Hafnium-site nickel in monoclinic HfO2 (P2_1/c, no. 14) (net spin 2 μB at charge +2 and 1 μB at charge +1) was studied in HISS (remark: the same atoms are lower as another defect; the host also self-traps holes; such values missed their lab check), where its vertical valence-band-to-defect transition energy, initial charge +2 equals 2.16 eV.